Q: What does PBE give for SnSi2O6 in C222, no. 21 (2.5 GPa) (remark: doubtful)?
A: The reciprocal of the direction-averaged inverse hole effective mass is 1.835 m_e.

Q: What does PBE+D4 give for K2CaC2O6 in R-3m (+3% biaxial strain in the (0001) plane, other dimensions held)?
A: The reciprocal of the direction-averaged inverse hole effective mass is 2.552 m_e.

Task: estimate the PBE result for In3ScO6 in R3, no. 146 (remark: doubtful).
Answer: reciprocal of the direction-averaged inverse hole effective mass 2.005 m_e

Task: estimate the PBEsol result for TaSbO5 in Pmc21.
Answer: reciprocal of the direction-averaged inverse hole effective mass 1.967 m_e, G_Hill 68.91 GPa, polycrystalline Young's modulus (Hill) 181.2 GPa, polycrystalline Poisson's ratio ν (Hill average) 0.315 and polycrystalline P-wave velocity 6.197 km s⁻¹

Q: What does PBE+D3(BJ) give for SnCdO2 in P4mm, no. 99 (cell parameters taken from SnZnO2) (remark: doubtful)?
A: The reciprocal of the direction-averaged inverse hole effective mass is 0.911 m_e.

Q: What does PBE give for CsCl-type TlI in Pm-3m?
A: The reciprocal of the direction-averaged inverse hole effective mass is 0.596 m_e.

Q: What does PBE give for zinc-blende aluminium antimonide?
A: The reciprocal of the direction-averaged inverse hole effective mass is 0.163 m_e.
In the lab, it shows a hole mass of 0.4 m_e.

Q: What does LDA give for BaPbZr2O6 in Pmm2, no. 25 (remark: doubtful)?
A: The reciprocal of the direction-averaged inverse hole effective mass is 1.661 m_e.

Task: estimate the PBE+D2 result for Al3PAs2 in P3m1, no. 156.
Answer: reciprocal of the direction-averaged inverse hole effective mass 0.279 m_e

Task: estimate the PBEsol result for LiInPI in R3m, no. 160 (1 GPa) (remark: doubtful).
Answer: reciprocal of the direction-averaged inverse hole effective mass 0.380 m_e

Task: estimate the PBE result for KBiZr2O6 in Fm-3m, no. 225 (remark: doubtful).
Answer: reciprocal of the direction-averaged inverse hole effective mass 1.591 m_e

Q: What does PBE give for LuCu2InO4 in P-3m1 (remark: doubtful)?
A: The reciprocal of the direction-averaged inverse hole effective mass is 3.672 m_e.

Task: estimate the AM05 result for ordered Sc0.5In0.5N in P3m1, no. 156 (remark: doubtful).
Answer: reciprocal of the direction-averaged inverse hole effective mass 0.609 m_e

Q: What does LDA give for AlB5N6 in P-62m?
A: The reciprocal of the direction-averaged inverse hole effective mass is 0.867 m_e.

Task: estimate the PBEsol result for YNbO4 in I-4m2.
Answer: reciprocal of the direction-averaged inverse hole effective mass 2.774 m_e

Q: What does PBE give for CdZnGa4O8 in C2/m, no. 12 ((001) plane strained biaxially by -1%) (remark: doubtful)?
A: The reciprocal of the direction-averaged inverse hole effective mass is 1.651 m_e.

Q: What does PBEsol give for hexagonal Gd2O3 in P-3m1 (-3% uniaxial strain along [11-20], other dimensions held)?
A: The reciprocal of the direction-averaged inverse hole effective mass is 1.044 m_e, the largest atomic spin magnetic moment is 6.775 μ_B, the total energy per atom referenced to zero strain is 10.68 meV per atom and the longitudinal stress in uniaxial tension (+) or compression (−) is -8.020 GPa.

Q: What does r2SCAN+rVV10 give for lanthanum orthotantalate in P2/c, no. 13 (+1% strain along the [001] axis, no transverse cell relaxation)?
A: The reciprocal of the direction-averaged inverse hole effective mass is 1.918 m_e, the total energy per atom referenced to zero strain is 1.138 meV per atom and the longitudinal stress in uniaxial tension (+) or compression (−) is 2.658 GPa.

Task: estimate the PBE result for rutile magnesium difluoride (+0.8% [110] uniaxial strain).
Answer: reciprocal of the direction-averaged inverse hole effective mass 3.094 m_e, total energy per atom referenced to zero strain 0.235 meV per atom and longitudinal stress in uniaxial tension (+) or compression (−) 1.375 GPa

Q: What does RPBE give for a sheet of MoS2 (+2.4% biaxial strain in its plane)?
A: The reciprocal of the direction-averaged inverse hole effective mass is 1.543 m_e, the total energy per atom referenced to zero strain is 16.31 meV per atom and the average in-plane stress σ2D (+ tensile, − compressive) is 3.482 N/m.

Q: What does vdW-DF-cx give for ordered Ge0.5Si0.5C in P-6m2, no. 187?
A: The reciprocal of the direction-averaged inverse hole effective mass is 0.472 m_e.

Q: What does r²SCAN give for InAlAsCl in R3m, no. 160?
A: The reciprocal of the direction-averaged inverse hole effective mass is 0.775 m_e.

Task: estimate the GFN1-xTB (tight binding) result for ordered MoS1.75Se0.25 in P3m1, no. 156 ((0001)-plane biaxial strain: -1.5%, cell clamped out of plane) (remark: doubtful: it relaxed to a cell whose proportions differ from the given one's by over 8%).
Answer: reciprocal of the direction-averaged inverse hole effective mass 1.088 m_e, total energy per atom referenced to zero strain 4.798 meV per atom and average in-plane stress (tensile positive) -2.920 GPa

Q: What does r2SCAN+rVV10 give for ordered SnS0.25Se0.75 in Pm, no. 6?
A: The reciprocal of the direction-averaged inverse hole effective mass is 0.342 m_e.